{"compound": "BaMg3Si2", "space_group": "#12", "method": "DFT (r2SCAN)", "states at the Fermi level [per eV per atom]": 0.33}
{"compound": "UCu2As2", "space_group": "#164", "method": "DFT (r2SCAN)", "states at the Fermi level [per eV per atom]": 0.38}
{"compound": "TaTe2", "space_group": "Pnma", "method": "r2SCAN+rVV10", "states at the Fermi level [per eV per atom]": 0.45}
{"compound": "SrCa3Pd", "space_group": "#31", "method": "r2SCAN+rVV10", "states at the Fermi level [per eV per atom]": 0.64}
{"compound": "La6BiSb3As2", "space_group": "C2/m", "method": "r2SCAN+rVV10", "states at the Fermi level [per eV per atom]": 0.068}
{"compound": "BaZnP2", "space_group": "I4/mmm", "method": "DFT (r2SCAN)", "states at the Fermi level [per eV per atom]": 0.15}
{"compound": "ScVPt6", "space_group": "#123", "method": "DFT (r2SCAN)", "states at the Fermi level [per eV per atom]": 0.58}
{"compound": "La4As2PS", "space_group": "#10", "method": "r2SCAN+rVV10", "states at the Fermi level [per eV per atom]": 0.25}
{"compound": "V2Co9Pd", "space_group": "#123", "method": "DFT (r2SCAN)", "states at the Fermi level [per eV per atom]": 0.88}
{"compound": "Ba3Ca2Sb4", "space_group": "#12", "method": "r2SCAN+rVV10", "states at the Fermi level [per eV per atom]": 0.061}
{"compound": "Nb4SnC2N", "space_group": "#187", "method": "DFT (r2SCAN)", "states at the Fermi level [per eV per atom]": 0.37}
{"compound": "MnRu5Ir6", "space_group": "#65", "method": "DFT (r2SCAN)", "states at the Fermi level [per eV per atom]": 0.88}
{"compound": "Li8InO6", "space_group": "R-3", "method": "DFT (r2SCAN)", "states at the Fermi level [per eV per atom]": 0.46}
{"compound": "Ti4Co2In5", "space_group": "P2/m", "method": "DFT (r2SCAN)", "states at the Fermi level [per eV per atom]": 0.40}
{"compound": "CoRh5", "space_group": "#47", "method": "DFT (r2SCAN)", "states at the Fermi level [per eV per atom]": 1.28}
{"compound": "W3B", "space_group": "#63", "method": "DFT (r2SCAN)", "states at the Fermi level [per eV per atom]": 0.49}
{"compound": "VRh2Zn", "space_group": "#123", "method": "DFT (r2SCAN)", "states at the Fermi level [per eV per atom]": 0.53}
{"compound": "Ca16Mg12Al", "space_group": "#8", "method": "DFT (r2SCAN)", "states at the Fermi level [per eV per atom]": 0.78}
{"compound": "Ta3Nb3Au", "space_group": "#2", "method": "DFT (r2SCAN)", "states at the Fermi level [per eV per atom]": 0.85}
{"compound": "Hf4Nb2C3P3", "space_group": "#15", "method": "DFT (r2SCAN)", "states at the Fermi level [per eV per atom]": 0.26}
{"compound": "Ba4CuZn2Si20", "space_group": "#40", "method": "DFT (r2SCAN)", "states at the Fermi level [per eV per atom]": 0.18}
{"compound": "Zr2SiAs3", "space_group": "#115", "method": "DFT (r2SCAN)", "states at the Fermi level [per eV per atom]": 0.26}
{"compound": "Ti2MnCoIr2Ga2", "space_group": "#115", "method": "DFT (r2SCAN)", "states at the Fermi level [per eV per atom]": 0.30}
{"compound": "Sc3ZnN", "space_group": "Pm-3m", "method": "DFT (r2SCAN)", "states at the Fermi level [per eV per atom]": 0.23}
{"compound": "Hf2Fe3Co", "space_group": "#166", "method": "DFT (r2SCAN)", "states at the Fermi level [per eV per atom]": 0.53}
{"compound": "Ta3V3B4", "space_group": "#38", "method": "DFT (r2SCAN)", "states at the Fermi level [per eV per atom]": 0.30}
{"compound": "SrCaPd2P2", "space_group": "#164", "method": "DFT (r2SCAN)", "states at the Fermi level [per eV per atom]": 0.52}
{"compound": "Sc5GaSi2", "space_group": "#140", "method": "DFT (r2SCAN)", "states at the Fermi level [per eV per atom]": 0.57}
{"compound": "Sc2AuZn2", "space_group": "Cm", "method": "DFT (r2SCAN)", "states at the Fermi level [per eV per atom]": 0.61}
{"compound": "Zr5Zn", "space_group": "#65", "method": "DFT (r2SCAN)", "states at the Fermi level [per eV per atom]": 0.88}
{"compound": "Sc2Ir3Ga5", "space_group": "Cmc21", "method": "DFT (r2SCAN)", "states at the Fermi level [per eV per atom]": 0.43}
{"compound": "ThIrSi3", "space_group": "#107", "method": "DFT (r2SCAN)", "states at the Fermi level [per eV per atom]": 0.35}